Simulation summary

ZnGeCSe (R3m, No. 160), Br_{Se}, 1 of 7 replaced; DFT-PBE; unit-cell parameter a 3.525 Å; length of lattice vector c 19.18 Å; average bond length at the dopant site (4 nearest neighbors) 2.597 Å; per-atom volume change ΔV/V0 1.551 %
Zn2PBr (R3m, No. 160), Si_{P}, at a (0001) biaxial strain of +1% (ordered structure's axes), site fraction 1/7; vdW-DF (remark: doubtful: the moment doesn't fit the electron count, so bands are partly filled on this k-mesh); total spin moment ms of the cell 0.554 μB; maximum local spin moment 0.133 μB
Al6As5Sb (P3m1, No. 156), Ge_{As} (site 2 of 5), 20% Ge-doped; DFT-PBE (remark: doubtful); total spin moment ms of the cell 0.127 μB; maximum local spin moment 0.032 μB
GeSi3O8 (Cmmm), neutral O vacancy (site 3 of 3), 24-atom cell, from the pure elements; DFT-PBE; defect formation energy 4.47 eV
Ge3C2S2 (P3, No. 143), As_{S} (3-fold site), 1 of 8 replaced; DFT (r2SCAN); mean density of states in a window of roughly ±0.4 eV centred on EF 0.087 states/eV per atom
GaAlP2 (R3m, No. 160), P_{Al}^{0}, 28-atom simulation cell, with respect to the elemental phases; DFT-PBE; defect formation energy 3.10 eV
YRu2Si2 (I4/mmm, No. 139), (100) surface, t_film = 6.2 Å; DFT-PBEsol; electron work function 4.45 eV
Al7P4As3 (R3m, No. 160), V_{As}^{0} (site 2 of 3), supercell size: 42 atoms; PBE+D3(BJ) (remark: doubtful); total spin moment ms of the cell 0.108 μB; maximum local spin moment 0.021 μB